Computed values

formula; system; method; remark; A_iso(¹⁷⁷Hf) [MHz]; axial part (A∥ − A_iso)/2 of the ¹⁷⁷Hf hyperfine tensor [MHz]
monoclinic hafnium oxide; Pb replacing Hf (Pb_Hf), charge -1, spin 1/2, about C1 symmetry, nucleus: Hf with 7 O at 1.99 to 2.25 Å, 3.93 Å from the atom with the most spin; DFT-HSE06; "this charge is never the stable one; the isotropic part lacks core polarization"; 6.02; 0.85